Calculated properties

Crystal	System	Method	Remark	Binding energy of the Co 2p3/2 photoemission line (zero at the Fermi level, calibrated using one measured line) [eV]
bare Co(0001)	surface Co atom (bonded to 9 Co, and to N of the adsorbate; 0.2 Å above the adsorbate-free surface's top heavy atom; one of 2 alike) beside intact adsorbed N2O, coverage 1.19 per nm²	r2SCAN ΔSCF on r2SCAN+rVV10 geometries	its calibration, in a metal, may not carry over; at best metastable, as a reacted form is lower; about the mean of a spin-split line	778.35